Calculated properties

Formula  Symmetry  Case  Functional  Remark  ΔEf [eV atom⁻¹]  experimental value
tetragonal zirconium diselenide  P42/nmc  -  DFT (LDA)  -  -1.13  -
monoclinic As4 B1 Ga2 Sc1  Pm  -  DFT (LDA)  doubtful: it includes the strain energy of another functional's geometry  -0.15  -
tetragonal Hf1 N8 Si5  I-4  -  PET-OMat-S+D3(BJ) (machine-learned potential)  -  -1.17  -
trigonal In3 N1 Sb2  P3m1  -  LAK  doubtful: it includes the strain energy of another functional's geometry  0.10  -
orthorhombic Al1 As1 P1 Tl1  Pmn21  -  optB88-vdW  doubtful: it includes the strain energy of another functional's geometry  -0.17  -
tetragonal Nb1 O8 Si2 Zr1  I-4  -  r²SCAN+rVV10  doubtful: it includes the strain energy of another functional's geometry  -3.13  -
rhombohedral As2 Mg1 Re1  R3m  -  DFT-PBE  -  0.33  -
ε-titanium monoxide  -  -  MACE-MPA-0 (machine-learned potential)  -  -2.52  TiO (phase not stated): formation enthalpy -518 kJ/mol (298 K)
cubic barium aluminum niobate  Fm-3m  -  DFT-r2SCAN  doubtful: it includes the strain energy of another functional's geometry  -3.20  -
trigonal mercury sulfide  P3121  -  DFT-r2SCAN  doubtful: it includes the strain energy of another functional's geometry  -0.04  formation enthalpy -58 kJ/mol (α)
PdGe  P63/mmc  started as NiAs type  SCAN  doubtful: it includes the strain energy of another functional's geometry  -0.42  -
fluorite-type Al2Cu  -  -  DFT-PBE  -  -0.12  Al2Cu (θ, I4/mcm): formation enthalpy -40.2 kJ/mol
CsK2Ni3F9  R-3m  -  PBE+U  -  -2.63  -
monoclinic C1 Hf1 N1 Zr1  Cm  -  PET-MAD-S 1.6 (machine-learned potential)  -  -1.59  -
orthorhombic Al1 In2 N4 Y1  Pmm2  -  DFT (LDA)  doubtful: it includes the strain energy of another functional's geometry  -0.78  -
Hg3Sb2  Pn-3m  -  PET-OMAD-S (machine-learned potential)  -  0.22  -